Computed values

Compound; Symmetry; Method; Result
Si: the Si(001) surface with 3 F added, structure f2b136; -; PBEsol; energy from the start -1.94 eV
Ir/Re(0001) under +1.5% strain at 180 °C; -; PBE; "d-band centre -2.17 eV; lowest exchange energy with the second layer 0.30 eV; CO adsorption energy -1.79 eV; M-CO stretch of atop CO 475 cm⁻¹; C-O stretch of atop CO 2029 cm⁻¹"
CuTaN2 (copper tantalum nitride); P6_3/mmc, No. 194; HSE06; calculated least direct gap 2.06 eV
K2VO2(PO4); Cc; PBEsol; energy of formation -2.36 eV per atom